DFT results

According to rev-vdW-DF2, the surface reaction Ir(CH2CHCH2)3_ads → Ir(CH2CHCH2)2(CH2CCH2)_ads + H_ads on Ir(111) with 5.6 × 10¹⁴ cm⁻² of preadsorbed NH (1.61 nm² surface supercell) (remark: the layer has a lower arrangement that the search missed; the search may have missed a lower arrangement of the layer) has a d(C–H) at the transition state for the bond being cleaved of 1.56 Å, a magnitude of the TS imaginary frequency with the slab atoms held fixed of 658 cm⁻¹, a Q_ads^TS (Bader, net) of -0.10 e and a ZPE correction to Ea,fwd of -0.18 eV.